First-principles data

According to DFT-r2SCAN, an O atom (bonded to 2 In and 1 Ga at 1.86 to 2.22 Å) in amorphous InGaZnO4 (cooled at 3 K/ps) (defect-free, quenched sample 4) (remark: such values missed their lab check; a learned potential made the glass) has an oxygen-17 quadrupolar coupling C_Q of 5.46 MHz and an asymmetry parameter of the nuclear quadrupole interaction of 0.33.